First-principles data

Within LDA, ordered Al0.5In0.5N (space group Cmmm) (remark: doubtful: it includes the strain energy of another functional's geometry) is found to have an AlN–InN mixing energy (P42/mnm endmembers as reference) of 37.98 meV/atom.